DFT results

## bismuth orthoarsenate (BiAsO₄) [P2₁/c]
r2SCAN results
bulk modulus: 87 GPa

## tetragonal AcOBr(001)/tetragonal CdSnP₂(100) heterostructure
r²SCAN+rVV10 with HSE06 band edges results
valence offset (film less substrate): -1.93 eV
conduction offset (film less substrate): 2.06 eV

## tetragonal Sr₃Ti₂O₇(001) contacted by fcc Au(100)
r²SCAN+rVV10 with HSE06 band edges results
remark: this method failed a lab check: a barrier's change between two metals on one substrate
electron barrier: 1.68 eV
hole barrier: 1.77 eV

## B2 MnNi
r2SCAN results
magnetisation: 2.247 T
size of the spin polarisation at Fermi level: 40 %

## rhombohedral trifluoride-type AlF₃(011̄2) with a Ga(010) overlayer
r²SCAN+rVV10 with HSE06 band edges results
electron barrier: 3.14 eV

## rhombohedral Bi(011̄2) on cubic K₂SiF₆(111)
r²SCAN+rVV10 results
remark: this method failed a lab check: work of separation
work of separation: 0.229 J/m²

## F-43m GaAs(110) on F-43m CdS(110)
r²SCAN+rVV10 results
work of separation: 1.37 J/m²
shortest distance across: 2.35 Å
interface dipole: -0.0504 eV

## Cmcm BaZnOS(010) on I-42d CuInS2(101)
r²SCAN+rVV10 with HSE06 band edges results
valence offset (film less substrate): -1.28 eV
conduction offset (film less substrate): 0.905 eV